Computed values

monoclinic ZrO2 in P21/c, vacancy of O, charge -1, spin 1/2, on the O site with 4 Zr at a mean 2.21 Å, about C1 symmetry, nucleus: Zr with 6 O at 2.10 to 2.29 Å, with the most spin by HSE06 (remark: hardly checked against measurements for such a metal; much of the isotropic part may be the PAW potential's error; the isotropic part is numerically unsure by about 3 MHz; the orbital term is left out, and may be large; the isotropic part lacks core polarization) => ⁹¹Zr isotropic hyperfine coupling constant 31.8 MHz